{"formula": "α-cristobalite SiO2(101) with a surface fluorine density of 4.9 nm⁻²", "case": "etch step (*O)SiF3 + HF(g) + NH3(g) → *OH + NH3(g) + SiF4(g) (HF breaking the last Si-O back bond, with NH3 as the proton's relay; once the site has reacted with 2 HF), simulation cell of 1.63 nm²", "xc": "HSE06-D3(BJ)//r2SCAN+rVV10", "calculated electronic gap of the starting thin slab model, counting surface states [eV]": 8.10, "highest occupied level of the slab relative to the vacuum level before reaction [eV]": -10.12, "position of the slab's lowest empty level prior to reaction, with the vacuum level set to zero [eV]": -2.02, "calculated gap between the highest occupied and lowest unoccupied levels of the thin slab, surface states included, after the step and loss of any gaseous product [eV]": 8.15, "slab HOMO energy vs. vacuum after reaction, with any gas-phase product removed [eV]": -10.15, "slab LUMO energy vs. vacuum after reaction, with any gas-phase product removed [eV]": -1.99}
{"formula": "H-covered Si(111)", "case": "reaction BCl3(g) + H* → BCl2* + HCl(g) (exchange with a surface group; the two bonds swap partners) at a surface Si atom, 1.15 nm² cell", "xc": "HSE06-D3(BJ)//r2SCAN+rVV10", "remark": "its k-points omit Γ, so the gap may be too wide", "calculated E_gap (thin slab, incl. surface states, before reaction) [eV]": 1.68, "highest occupied level of the slab relative to the vacuum level before the reaction [eV]": -5.24, "slab ε_LUMO referenced to the vacuum level (before reaction) [eV]": -3.56, "calculated electronic gap of the thin slab model with its surface states in the TS structure [eV]": 1.68, "calculated E_gap (thin slab, incl. surface states, after reaction, any gas product removed) [eV]": 1.68, "energy of the slab's highest occupied state with respect to vacuum after reaction and desorption of any gaseous byproduct [eV]": -5.36}
{"formula": "β-Si3N4(0001) slab capped with 6.0 NH2/nm² and 6.0 NH/nm²", "case": "etch step (*N)2(*NH)Si(OH) + HCOOH(g) → (*N)(*NH)Si(OCHO)(OH) + *NH (HCOOH breaking the Si-N back bond (to *N)), simulation cell of 1.50 nm²", "xc": "HSE06-D3(BJ)//r2SCAN+rVV10", "calculated electronic gap of the starting thin slab model, counting surface states [eV]": 4.39, "highest occupied level of the slab relative to the vacuum level before reaction [eV]": -5.08, "position of the slab's lowest empty level prior to reaction, with the vacuum level set to zero [eV]": -0.69, "calculated band gap of the thin slab with adsorbed products, including surface states [eV]": 4.44}
{"formula": "Ge(110):H (1 H per top Ge)", "case": "etch step (*Ge)(*GeH)2GeH + HF(g) → (*Ge)(*GeH)2GeF + H2(g) (HF replacing H), simulation cell of 1.36 nm²", "xc": "HSE06-D3(BJ)//r2SCAN+rVV10", "remark": "its k-points omit Γ, so the gap may be too wide", "calculated electronic gap of the starting thin slab model, counting surface states [eV]": 2.47, "highest occupied level of the slab relative to the vacuum level before reaction [eV]": -5.13, "position of the slab's lowest empty level prior to reaction, with the vacuum level set to zero [eV]": -2.66, "calculated thin-slab bandgap (transition state, surface states included) [eV]": 2.30, "calculated gap between the highest occupied and lowest unoccupied levels of the thin slab, surface states included, after the step and loss of any gaseous product [eV]": 2.47, "slab HOMO energy vs. vacuum after reaction, with any gas-phase product removed [eV]": -5.36}
{"formula": "otherwise hydrogen-covered, 2×1-reconstructed (001) surface of silicon", "case": "reaction SnH3* + H* → SnH2* + H2(g) (elimination from an adsorbed fragment; the group's H leaves with the other site's H) at the two atoms of one dimer (Ge-SnH3 and Ge-H), in-plane supercell area of 2.36 nm²", "xc": "HSE06-D3(BJ)//r2SCAN+rVV10", "remark": "its k-points omit Γ, so the gap may be too wide", "calculated E_gap (thin slab, incl. surface states, before reaction) [eV]": 2.42, "highest occupied level of the slab relative to the vacuum level before the reaction [eV]": -5.62, "slab ε_LUMO referenced to the vacuum level (before reaction) [eV]": -3.20, "calculated electronic gap of the thin slab model with its surface states in the TS structure [eV]": 1.47}